With DFT (r2SCAN), we obtain for tetragonal GeNdSc (space group I4/mmm, tetragonal) a mean ε2 of the transitions between bands from 800 to 2500 nm of 16.1, a mean absorption of a small sphere in water from 700 to 1350 nm of 4.4 μm² per μm³ and a mean absorption of a small sphere in water from 400 to 700 nm of 16.0 μm² per μm³.

With r²SCAN+U, we obtain for tetragonal BaCu$_2$La$_2$O$_6$ (space group I4/mmm, tetragonal) a density of 6.84 g/cm³ and an energy above competing phases of 21 meV/atom.

Calculations on 2H-LiNbS$_2$ (temperature: 300) with hybrid DFT (HSE06) yield a lattice thermal conductivity along c at 300 K by the Boltzmann equation in HSE06 of 2.59 W/(m K).

With HSE06+D3, we obtain for trigonal Ge$_2$Te$_3$ (space group P$\bar{3}$1m, trigonal) a share of the heat-carrying phonons' scattering that is by four-phonon collisions at 300 K by the Boltzmann equation in HSE06 of 5.8 % and a free path beyond which half of the heat is carried at 300 K by the Boltzmann equation in HSE06 of 23.7 nm.

With r²SCAN with the gap of HSE06, with independent particles, we obtain for orthorhombic Mg$_3$N$_4$U (space group Cmmm, orthorhombic) a film's extinction coefficient k at 365 nm of 0.23 and a film's refractive index n at 365 nm of 2.94.

With DFT (r2SCAN), we obtain for orthorhombic HfPTa$_2$ (space group Cmcm, orthorhombic) a shear modulus of 108 GPa and a Young's modulus of 275 GPa.

Calculations on Fe7Ni (space group Im-3m) with phonons alone in PBEsol, with the spins held in order, at 300 K yield a phonon-limited mean free path of electrons at 300 K of 13.0 nm and a phonon-limited resistivity at 300 K of 8.55 μΩ cm.

With a photodiode's simulation (drift-diffusion, with HSE06's gap and AMSET on r²SCAN's bands), we obtain for β-AgO$_3$V (space group Cm, monoclinic) (remark: relaxed again to an a axis 11% shorter than its try's) a photodiode bandwidth of 0.15 GHz, a bandwidth-efficiency product of 0.15 GHz, a saturation current density of 14.0 A/cm² and a quantum efficiency at 248 nm of 100 %.

Calculations on tetragonal Nb$_2$O$_6$Ti (space group P4$_2$nm, tetragonal) with DFT (r2SCAN) yield a formation energy of -2.96 eV per atom.

Calculations on fergusonite NbO$_4$Tm with hybrid DFT (HSE06) yield a density of 7.62 g/cm³ and an energy above competing phases of -91 meV/atom.

Calculations on rhombohedral ordered Mg$_2$Ge$_{0.5}$Si$_{0.5}$ (space group R$\bar{3}$m, rhombohedral) with r²SCAN+rVV10 yield a density of 2.58 g/cm³, an energy above competing phases of -1 meV/atom and a cohesive energy of 2.97 eV/atom.

Calculations on ZrTi2N (space group Cmmm) with r²SCAN, for the best-conducting or the mean polarisation (remark: above a zero of ε1 at 0.72 eV that is too damped to count) yield an energy of the lowest plasmon for the best-conducting or the mean polarisation of 7.51 eV.

With r²SCAN+rVV10, we obtain for orthorhombic AsHfTe (space group Immm, orthorhombic) a formation energy of -0.93 eV per atom.

With DFT (r2SCAN), we obtain for orthorhombic Bi$_4$La$_5$Se(011) surface (space group Immm, orthorhombic) a work function of 3.12 eV.

Calculations on orthorhombic GeS$_3$Sc$_4$(201) surface (space group Cmmm, orthorhombic) with DFT (r2SCAN) yield a work function of 3.20 eV.

With r²SCAN, intrinsic part, bands filled at 300 K, we obtain for NiAs-type ScTe a spin Hall conductivity in r2SCAN with the spin along its own flow of 2 ħ/e S/cm and a spin Hall conductivity in r2SCAN of -33 ħ/e S/cm.